Simulation summary

Task: estimate the LAK on r²SCAN geometries result for an O atom (bonded to 2 In and 1 Zn; 2.42 Å from the defect) at an O vacancy (charge +2; the missing O was bonded to 1 In, 1 Ga and 1 Zn; nearest metals In at 2.2 Å, Zn at 2.2 Å, Ga at 2.8 Å, Zn at 3.1 Å and In at 3.5 Å) in low-density non-crystalline InGaZnO4 (mass density 5.24 g/cm³) (remark: such values missed their lab check; a learned potential made the glass; includes a lasting rearrangement of the glass).
Answer: quadrupole coupling C_Q of ¹⁷O -4.82 MHz